First-principles data

At the PBEsol ΔSCF on r2SCAN geometries level, F on O's site next to F on O's site in monoclinic HfO2 (space group P21/c) (charge 0, on the O site with 3 Hf at 2.04 to 2.14 Å, atom: F with 3 Hf at 2.15 to 2.58 Å, 1 F at 2.27 Å and 5 O at 2.50 to 2.72 Å, part of the defect) (remark: such values missed their lab check, which had only other elements) shows a F 1s core-level binding energy shift relative to substitutional F on the O site in charge state +1 of -0.92 eV.

At the vdW-DF2 level, atomic O/RuO2(110), clean surface (coverage of 0.85 nm⁻²) (remark: may include a change of the slab's magnetic state) shows a shortest bond from adsorbate O to surface Ru of 1.73 Å.

At the r2SCAN+rVV10 level, the band of the symmetric Ge-H stretch of GeH3 bonded to Si (one mode per cell) at the reacting site after the step GeH4(g) → GeH3* + H* (at the two atoms of one dimer (bare Si and bare Si)) on clean Si0.25Ge0.75(001)-2×1 (2.5 nm² surface cell) (remark: not checked against measurements; this method's intensities are noisy on Si and Ge, and weak ones by twofold or more; the product may have lower forms) shows an I_IR per cell (E ⊥ surface) of 14 km/mol.

At the a mean-field microkinetic model on RPBE//rev-vdW-DF2 (worse than guessing on published processes) level, thermal ALD Rh on Rh(111), pulse sequence [RhCl(CO)2]2 → CH3OH (doses: 10 Pa for 2 s then 100 Pa for 10 s, with 5 s purges) (remark: this model missed its lab check; the model has no sink for the precursor's carbon, so any that stays limits growth; unlimited, CVD-like growth from an endless supply of gas) shows a net Rh loading per cycle at T = 200 °C of 10 atoms/nm², a net Rh loading per cycle at T = 300 °C of 880 atoms/nm² and a net Rh loading per cycle at T = 400 °C of 2700 atoms/nm².

At the HSE06 level, S-site Y in free-standing 2H-MoS2 single layer (remark: not checked against measurements) shows a formation energy when neutral (from hcp Y and α-S) of 1.17 eV.

According to r2SCAN-D4/SMD//B3LYP-D4, Si(OSiH3)2Cl–OSiH3 + H2O (aqueous Si–O cleavage assisted by H3PO4, SiO2 cluster model) (3 additional explicit H₂O, etchant at 1 mol L⁻¹, associative reaction path) (remark: this method missed its lab check; in ωB97M-V/SMD it lies below a neighboring minimum, so is no barrier from that side) has a ΔG(TS3, 2 H transfers) vs. separated reactants at 25 °C of 52.3 kJ/mol and a G_rel of the 4th TS (Si–O bond-breaking step, 25 °C, separated reactants as reference) of 56.8 kJ/mol.

According to r2SCAN ΔSCF on r2SCAN+rVV10 geometries, a Ga atom (bonded to 3 C) of intact adsorbed GaMe3 on uncovered (111) face of iridium (surface coverage 0.98 nm⁻²) (remark: not checked against measurements; at best metastable, as a reacted form is lower) has an initial-state part of the Ga 2p3/2 shift (relative to Ga bonded to 3 C in gaseous GaMe3, after adding the adsorbate-free surface's work function) of 1.55 eV.

According to dielectric-dependent r2SCAN hybrid on r2SCAN geometries, the screw-oriented perfect dislocation in elemental silicon (Si) (space group Fd-3m) (slip vector 1/2⟨110⟩, dislocation line ∥ ⟨110⟩, minimum-energy core of those found, 19 Å between the two cores of the dipole) (remark: the same calculation in HSE06 missed its lab check) has an E_HOMO − E_VBM(bulk), with bulk E_g = 1.14 eV of 0.18 eV and a lowest unoccupied state above the bulk valence band maximum, for a bulk band gap of 1.14 eV of 0.98 eV.